Simulation summary

orthorhombic Ti3SnO8 in Immm, orthorhombic by DFT-r2SCAN (remark: doubtful: the cell and its end members may not have kept one structure) → E_mix (ref. SnO2 and TiO2, both P42/mnm) 26.58 meV atom⁻¹